According to PBEsol, Hf2NbVO8 (space group Cmm2) has a theoretical bandgap energy of 0.00 eV.
At the MACE-MPA-0 (machine-learned potential) level, LaEuRu4Al6 (space group P6/mmm) shows a C44 of 69.48 GPa.
According to r2SCAN, RuMoCN (space group P-6m2) (remark: doubtful: it includes the strain energy of another functional's geometry) has an E_form of 0.24 eV per atom.
At the PBE level, Au5Sn (space group R32) shows a N(E) within ~0.2 eV of EF of 0.266 states/eV per atom.
According to PET-MAD-S 1.6 (machine-learned potential), B20 CoSi (space group P213) (at 12 GPa) has a volume per atom of 10.0 Å3/atom.
At the PBE level, Hf3TiAl2C2 (space group P-3m1) (P-3m1 ordering, 0% unlike pairs) shows a N(E) within ~0.4 eV of EF of 0.352 states/eV per atom.
According to PBE+D3(BJ), a sheet of GaS (on the lattice of GaSe) has a wavenumber of the lowest-lying optical phonon at the Brillouin zone centre (negative if imaginary) of 66.68 cm⁻¹.
At the PBEsol level, MgNiCr4O8 (space group F-43m) (remark: doubtful: a reported test of magnetic order or of stability may not show what is said of it) shows a maximum local spin moment of 2.317 Bohr magnetons.
At the PBEsol level, ZrWSi4 (space group F222) (on the lattice of TiWSi4) shows a theoretical bandgap energy of 0.00 eV.
At the PBEsol level, T′-phase La2CuO4 ([100] axis strained uniaxially by +1.5%) shows a unit cell dimension c of 12.46 angstrom, a ρ_calc of 6.835 g/cm^3, a ⟨dNN⟩ of 2.192 angstrom, a min. Cu–1NN distance of 1.965 angstrom, a distance from Cu to its farthest first-shell neighbor of 2.010 angstrom and an average lateral strain of -0.506 %. As measured, unstrained La2CuO4 (Cmce) has a density of 7.03 g/cm³ (single crystal, annealed in N2). As measured, unstrained La2CuO4 (tetragonal, I4/mmm) has a = 3.81, c = 13.18 Å.
At the PBEsol level, CuSbTe2 (space group R-3m) shows a N(E) within ~0.2 eV of EF of 0.342 states/eV per atom and an average Fermi velocity of 8.685 10⁵ m/s.
At the SevenNet-0+D3(BJ) (machine-learned potential) level, Ti2N2O (space group Cmc21) shows a bulk modulus B of 39 GPa.
At the PBE level, SnGe2SiO8 (space group Imm2) (remark: doubtful: it includes the strain energy of another functional's geometry) shows a total energy with respect to the Cmmm-ordered phase of 6.624 meV atom⁻¹.
According to PET-OMat-S (machine-learned potential), Pb2MgS2Se (space group P-3m1) has a wavenumber of the lowest-lying optical phonon at the Brillouin zone centre (negative if imaginary) of 45.51 cm⁻¹.
At the PBE0@PBE level, WMoO6 (space group Pm) (ε_biax = +1.5% in the (001) plane) shows a theoretical bandgap energy of 3.98 eV.
According to r2SCAN, In2GaAlO6 (space group R3) has a theoretical bandgap energy of 2.87 eV.
According to PBEsol, YNbO4 (space group Cmmm) has an E_form of -3.11 eV per atom.
According to LDA, Cd2SeTe (space group P3m1) has a volume per atom of 30.6 Å3/atom.
According to r²SCAN+rVV10, TiCrO2Br2 (space group Pmm2) (lattice fixed to that of TiCrO2Cl2) has a theoretical bandgap energy of 0.00 eV.
At the PET-OMat-S (machine-learned potential) level, Zr2GeSiS2 (space group P-4m2) (+0.8% biaxial strain in the (001) plane) shows a strain energy per atom of 1.772 meV atom⁻¹ and an average in-plane stress (σxx + σyy)/2 (tensile > 0) of 2.014 GPa.
According to PBEsol, IrNiGeSi (space group Pm) (-1.5% biaxial strain in the (001) plane) has a theoretical bandgap energy of 0.00 eV.
According to PBE, magnesite (MgCO3) has a static relative permittivity of 7.0. When it is measured, the static permittivity is 8.1 (291 K, at 0.2 MHz).
At the PET-OMAD-S (machine-learned potential) level, LiPt2S3 (space group R-3m) shows a wavenumber of the lowest-lying optical phonon at the Brillouin zone centre (negative if imaginary) of 74.69 cm⁻¹.
According to LDA, TaSn2Se6 (space group P-3m1) has a theoretical bandgap energy of 0.00 eV.